Calculated properties

ilmenite SnCdO3, sulfur at the oxygen position, 1 of 24 replaced
functional: HSE
remark: doubtful: it includes the strain energy of another functional's geometry
ΔE_sub: 2.65 eV

SnAgSb [No. 216]
functional: GGA-PBEsol
longitudinal wave velocity of the polycrystalline aggregate: 3.099 km s⁻¹
polycrystalline transverse sound velocity: 0.767 km s⁻¹
Debye temperature from elastic constants: 88.66 K

ScPdSi, (11-20) film, about 11 Å thick (on the ordered crystal's own axes), with Ni for the outermost Pd
functional: HSE
near-Fermi-level density of states (DOS, window half-width ≈ 0.2 eV): 0.344 states/eV per atom

Al3V2 [No. 83], indium at the aluminum position (next to 6 Al and 6 V), 1 of 18 replaced
functional: GGA-PBEsol
near-Fermi-level density of states (DOS, window half-width ≈ 0.4 eV): 0.730 states/eV per atom

Y4C2Te [No. 11], neutral yttrium vacancy (14-fold site), 28-atom host supercell
functional: r²SCAN
maximum displacement of a host atom from its unrelaxed position: 0.260 Å

Ir6Sc2B [No. 225], (111) surface, film 9.2 angstroms in thickness
functional: DFT-LDA
near-Fermi-level density of states (DOS, window half-width ≈ 0.2 eV): 0.875 states/eV per atom

Pt4Rh [No. 87], (110) surface, film 13.1 angstroms in thickness
functional: GGA-PBEsol
near-Fermi-level density of states (DOS, window half-width ≈ 0.2 eV): 1.782 states/eV per atom

CsBrF6 [No. 166], (11-20) surface, film 5.8 angstroms in thickness
functional: r²SCAN
average nearest-neighbor distance ⟨dNN⟩: 2.032 Å
slab thickness d between the centres of the outermost atoms: 5.639 Å
smallest interatomic separation: 1.857 Å

CaPb2O2Cl2, neutral O vacancy in a sheet, 35-atom cell
functional: r2SCAN+rVV10
ionisation energy: 4.81 eV

M'-YTaO4 [P2/c], Na substituting for Ta, 12.5% Na
functional: DD-r2SCANH
theoretical energy separation between the highest filled and lowest empty states: 3.499 eV
total spin moment ms of the cell: 4 Bohr magnetons
maximum spin magnetic moment on a single atom: 0.864 Bohr magnetons

orthorhombic NiTiSi, neutral antisite nickel on the silicon sublattice, 24 atoms per supercell, pure elements as reference
functional: r2SCAN+rVV10
formation enthalpy: 2.38 eV

Ag3PSe4 [No. 215]
functional: r²SCAN
near-Fermi-level density of states (DOS, window half-width ≈ 0.4 eV): 0.174 states/eV per atom